crystal & case & functional & remark & result \\
\hline
amorphous InGaZnO$_4$ generated with a cooling rate of 270 K/ps & Ga atom (bonded to 5 O at 1.86 to 2.05 Å), sample 4, generated by quenching, no defect introduced & HSE06 on r2SCAN geometries & such values missed their lab check; a learned potential made the glass & quadrupole coupling C_Q of ⁷¹Ga 7.8 MHz \\
amorphous In-Ga-Zn oxide (In:Ga:Zn = 4:1:1) & Ga atom (bonded to 5 O; 3.94 Å from the defect) at an O vacancy (charge 0; the missing O was bonded to 2 In and 2 Ga; nearest metals Ga at 1.5 Å, Ga at 1.7 Å, In at 2.3 Å, In at 2.4 Å and Ga at 3.4 Å) & DFT-r2SCAN & such values missed their lab check; a learned potential made the glass; the structure isn't a minimum in HSE06 & quadrupole coupling C_Q of ⁷¹Ga 17.2 MHz; field-gradient asymmetry η 0.44 \\
amorphous Ga$_2$O$_3$ & Ga atom (bonded to 5 O; 3.68 Å from the defect) at an O vacancy (charge 0; the missing O was bonded to 4 Ga; nearest metals Ga at 1.4 Å, Ga at 2.0 Å, Ga at 2.1 Å, Ga at 2.2 Å and Ga at 3.4 Å) & LAK on r2SCAN geometries & such values missed their lab check; a learned potential made the glass & quadrupole coupling C_Q of ⁷¹Ga -13.1 MHz \\
amorphous mixed oxide of indium, gallium and zinc in the atomic proportions 1:2:1 & Ga atom (bonded to 4 O; to 5 O without the defect; 2.35 Å from the defect) at an O vacancy holding two H (charge 0; as two H on metals; the missing O was bonded to 1 Ga and 3 Zn; nearest metals Zn at 1.7 Å, Zn at 1.9 Å, Zn at 1.9 Å, Ga at 2.4 Å and In at 3.5 Å) & DFT-r2SCAN & such values missed their lab check; a learned potential made the glass; includes a lasting rearrangement of the glass & quadrupole coupling C_Q of ⁷¹Ga 23.0 MHz; field-gradient asymmetry η 0.68 \\
amorphous mixed oxide of indium, gallium and zinc in the atomic proportions 3:1:2 & Ga atom (bonded to 4 O at 1.82 to 1.88 Å) (the lower in coupling of 2 such), sample 2, generated by quenching, no defect introduced & LAK on r2SCAN geometries & such values missed their lab check; a learned potential made the glass & quadrupole coupling C_Q of ⁷¹Ga 11.2 MHz \\
amorphous InGaO_x (In/Ga = 1/2) & Ga atom (bonded to 4 O; 2.88 Å from the defect) at an O vacancy holding one H (charge -1; as H on metal; the missing O was bonded to 1 In and 3 Ga; nearest metals In at 2.0 Å, Ga at 2.1 Å, Ga at 2.2 Å, Ga at 2.4 Å and Ga at 3.2 Å) & DFT-r2SCAN & such values missed their lab check; a learned potential made the glass; metals trap two of the electrons, and in HSE06 such forms are almost never as stable as charge +1 & quadrupole coupling C_Q of ⁷¹Ga 15.0 MHz; field-gradient asymmetry η 0.69 \\
amorphous GaZnO_x (Ga/Zn = 2/1) & Ga atom (bonded to 4 O at 1.80 to 1.91 Å), sample 2, generated by quenching, no defect introduced & DFT-r2SCAN & such values missed their lab check; a learned potential made the glass & quadrupole coupling C_Q of ⁷¹Ga -15.3 MHz; field-gradient asymmetry η 0.45 \\
amorphous In-Ga-Zn oxide (In:Ga:Zn = 1:1:2) & Ga atom (bonded to 4 O; 3.60 Å from the defect) at an O vacancy holding one H (charge +1; as H on metal; the missing O was bonded to 1 In, 1 Ga and 2 Zn; nearest metals Zn at 1.9 Å, Zn at 1.9 Å, In at 2.3 Å, Ga at 2.9 Å and Ga at 3.6 Å) & HSE06 on r2SCAN geometries & such values missed their lab check; a learned potential made the glass & quadrupole coupling C_Q of ⁷¹Ga -19.0 MHz \\